crystal; symmetry; system; functional; shortest F-Si interatomic distance [Å]; shortest F-Zr interatomic distance [Å]; distance from F to the nearest ideal Si lattice site [Å]
zirconium disilicide (ZrSi₂); Cmcm; F at an interstitial site (Fᵢ), F at its preferred site, with 1 Si and 1 Zr in its coordination shell; r2SCAN; 1.71; 2.18; 1.14